Si(100)-(2×1), with one OH and one H on each dimer, and every OH on the same side of the row, reaction O-H* + MoCl5 → O-MoCl4* + HCl, 1.18 nm² cell, gas at 10 Pa / transition-state theory on optB88-vdW//r2SCAN+rVV10 (remark: not checked against measurements; a lower, reacted state exists; other bonds change too) / Arrhenius-form activation energy for release of the gaseous product from the surface at 250 °C 0.26 eV / log10 k in s⁻¹ for the product desorption step at 250 °C 12.1
hydroxylated m-ZrO₂(-111) with 4.5 bridging OH/nm², reaction Ru(cymene)(chd) → Ru(cymene)* + chd (Ru(cymene)(chd) = (1,3-cyclohexadiene)(p-cymene)ruthenium), cell footprint 1.33 nm², gas pressure set to 10 Pa / transition-state theory on HSE06-D3(BJ)//r2SCAN+rVV10 (remark: not checked against measurements; other bonds change too) / Arrhenius-form activation energy for release of the gaseous product from the surface at 250 °C 0.66 eV / log10 k in s⁻¹ for the product desorption step at 250 °C 9.9
OH-terminated amorphous HfO₂ (6.7 OH nm⁻²), reaction O-H* + Si(nPr)Cl3 → O-Si(nPr)Cl2* + HCl (Si(nPr)Cl3 = trichloro(propyl)silane), cell footprint 1.19 nm², gas pressure set to 10 Pa / transition-state theory on HSE06-D3(BJ)//r2SCAN+rVV10 (remark: not checked against measurements; one patch of a glass that a learned potential made; other bonds change too) / Arrhenius-form activation energy for release of the gaseous product from the surface at 250 °C 0.25 eV / log10 k in s⁻¹ for the product desorption step at 250 °C 12.6
model of the native oxide film on cobalt, wurtzite CoO(0001) with bridging OH at a surface density of 5.7 nm⁻², reaction Ru(tmm)(CO)3 → C7H5O3Ru* + H* (by C-H scission, and then H2O leaves to the gas; Ru(tmm)(CO)3 = tricarbonyl(trimethylenemethane)ruthenium) at a full inhibitor layer of ethanol (bound by EtOH + OH* → C2H5O* + H2O; 5.7 per nm²), less one molecule per cell,, cell footprint 1.40 nm², gas pressure set to 10 Pa / transition-state theory on rev-vdW-DF2//r2SCAN+rVV10 (remark: not checked against measurements; other bonds change too; the inhibitors move aside, over an unknown barrier; this method nearly closes the oxide's gap; with estimated vibrations) / Arrhenius-form activation energy for release of the gaseous product from the surface at 250 °C 1.14 eV / log10 k in s⁻¹ for the product desorption step at 250 °C 5.8